Calculated properties

With DFT (PBEsol), we obtain for the (11-20) ferroelectric LiTaO3 surface (7.8 Å thick layer) an electron affinity χ of 3.92 eV.